- 2×1-reconstructed Si(100) slab with both atoms of every dimer singly H-terminated, Si atom (in H2ISi; bonded to 2 H and I, and to Si of the surface) of the adsorbed product of the step Si-H* + SiH2I2 → Si-SiH2I* + HI, surface concentration Γ = 0.85 nm⁻²: r2SCAN on r2SCAN+rVV10 geometries (remark: the product may have lower forms) Bader charge on Si in the ground state 1.69 e, Q<sub>Bader</sub> of Si (final state, incl. core-hole charge) 0.57 e, adsorbate Bader electron gain in the core-hole state (overstates charge transfer) 0.73
- CH<sub>3</sub>CH<sub>2</sub>CH<sub>2</sub>CH<sub>3</sub>* -> CH<sub>3</sub>CH<sub>2</sub>CH<sub>2</sub>CH<sub>2</sub>* + H* on γ-TiAl(110) with Al termination: harmonic transition-state theory on optB88-vdW//rev-vdW-DF2 (remark: the same calculation in rev-vdW-DF2 missed its lab check on barriers) log10 of the forward rate coefficient in s⁻¹ at 200 °C -3.3, log10 of the forward rate coefficient in s⁻¹ at 300 °C -0.7, log10 of the forward rate coefficient in s⁻¹ at 400 °C 1.2, log10 of the reactive sticking coefficient at 300 °C -12.7
- a free-standing (0001) film of 4 cation layers cut from wurtzite (P63mc) AlN, 2×2 cell, with 3 × (F⁻ added on the positive face and H⁺ added on the negative face) per 33 Å² cell: PBEsol on r2SCAN+rVV10 geometries (remark: not checked against measurements; rough, as the bare film leaves this phase) reaction energy relative to the bare film per pair of charges added to the surfaces, with uptake of HF (negative if favorable) -3.177 eV
- the aqueous reaction H2O + [Si(OH)3(OIn(OH)3)]⁻ → Si(OH)4 + [In(OH)4]⁻, undissociated molecules at 1 mol/L in pure water, no explicit solvent: LC-ωPBE-D3(BJ)/SMD//B3LYP-D4 (remark: checked against only a few measurements) ΔG at 25 °C 22.3 kJ mol⁻¹
- one Pd atom on free-standing monolayer 1T-ZrS2 with two S vacancies, one in each face and as close as they can be: rev-vdW-DF2 on r2SCAN+rVV10 geometries (remark: the same calculation in r2SCAN+rVV10 missed its lab check; the empty opening is metastable) −ΔE<sub>ads</sub> at the most stable site, relative to the free atom 4.51 eV, energy of the transition state for crossing the sheet, with the free atom as zero -3.50 eV, lowest-energy-site energy with respect to an adatom on the pristine monolayer -0.83 eV, energy relative to an adatom on the pristine sheet at the transition state for passing through 0.18 eV
- BN (F-43m), Si on B's site, in its lowest form at each charge: DD-r2SCAN (remark: not checked against measurements) relaxation volume in charge state +1 with the Fermi level at the valence band maximum 6.7 Å3, relaxation volume for q = +1, E<sub>F</sub> at the CBM 7.3 Å3, ∂E^f/∂ε<sub>biax</sub>, (001) plane, tensile ε > 0, q = +1, E<sub>F</sub> = VBM -270 meV/%, formation energy strain slope, uniaxial tension ∥ [110], q = +1, E<sub>F</sub> − E<sub>VBM</sub> = 0 -136 meV/%
- gas-phase abstraction Co(tmeda)Cl2 + H → Co(tmeda)Cl + HCl, tmeda: tetramethylethylenediamine: PBE0-D3(BJ)//ωB97X-D3(BJ) (remark: the same calculation in ωB97M-V missed its lab check on transition metals' reaction enthalpies) ΔH of reaction at 298 K -6.4 kJ mol⁻¹
- a-InGaZnO<sub>4</sub> cooled at a rate of 3 × 10¹² K/s, O atom (bonded to 1 In, 1 Ga and 1 Zn; 3.07 Å from the defect) at an O vacancy holding one H (charge +1; as H on metal; the missing O was bonded to 3 In; nearest metals In at 2.1 Å, In at 2.1 Å, In at 2.2 Å, Zn at 2.9 Å and Ga at 3.4 Å): HSE06 on r2SCAN geometries (remark: such values missed their lab check; a learned potential made the glass) electric quadrupole coupling constant C_Q of the O-17 nucleus 4.80 MHz
- Hf<sub>0.5</sub>Zr<sub>0.5</sub>O<sub>2</sub> (monoclinic, P21/c), ε<sub>xx</sub> = ε<sub>yy</sub> = -1% referred to the polar phase's (001) plane, this phase's own lowest-energy orientation, one SQS realization, Hf<sub>16</sub>Zr<sub>16</sub>O<sub>64</sub>: HSE06 on r2SCAN+rVV10 geometries (remark: not checked against measurements) E<sub>HOMO</sub> − E<sub>HOMO</sub>(polar Pca2_1 film), anion-aligned -0.07 eV, CBM position referenced to the CBM of the polar Pca21 film, using anion alignment -0.32 eV
- dissociation of adsorbed CH<sub>3</sub>C(O)O into adsorbed CH<sub>2</sub>C(O)O and H on Mo(111): RPBE//rev-vdW-DF2 transition-state energy relative to the adsorbed reactant 1.05 eV
- gas-phase ion-pair formation e⁻ + InMe2(CH2Ph) → InMe2⁺ + CH2Ph⁻ + e⁻: r2SCAN-D4//ωB97X-D3(BJ) (remark: not checked against measurements) thermodynamic threshold energy at 0 K 7.07 eV
- gaseous GaMeBr, name: bromo(methyl)gallium: binary-encounter-Bethe (BEB) theory on Hartree-Fock orbitals with an ωB97M-V threshold (remark: not checked against measurements) peak value of the total electron ionisation cross-section Q<sub>ion</sub> 10.2 Å², electron kinetic energy at the ionisation cross-section peak (E<sub>peak</sub>) 65 eV